Computed values

Within r2SCAN with the gap of G0W0 from r2SCAN, with independent particles, Ta2Sb4O11 (P-1) (gap: G0W0, wavelength: 532, pitch: 239, height: 266) is found to have a film refractive index at 532 nm of 2.24 and an imaginary refractive index k of the film at 532 nm of 0.00. Ba2HfTiO6 (P4mm) (gap: HSE06, wavelength: 532, pitch: 239, height: 266) was studied in r2SCAN with the gap of HSE06, with independent particles, where its film refractive index at 532 nm equals 2.16 and its imaginary refractive index k of the film at 532 nm equals 0.00. Within r2SCAN+rVV10 with the gap of G0W0 from r2SCAN, with independent particles, CdZn3Se4 (P-43m) (gap: G0W0, wavelength: 532, pitch: 239, height: 266) is found to have a film refractive index at 532 nm of 2.68 and an imaginary refractive index k of the film at 532 nm of 0.00. Within r2SCAN with the gap of HSE06, with independent particles, BaBi2O4 (C2/m) (gap: HSE06, wavelength: 532, pitch: 239, height: 266) is found to have a film refractive index at 532 nm of 2.11 and an imaginary refractive index k of the film at 532 nm of 0.00.